Computed values

Cd<sub>6</sub>S<sub>2</sub>SeTe<sub>3</sub> [#157] was studied in PBE, where its cell volume per atom equals 31.9 A^3/atom. Within PET-OMat-S (machine-learned potential), Na2LiAgCl4 [R-3m] is found to have a cell volume per atom of 21.4 A^3/atom.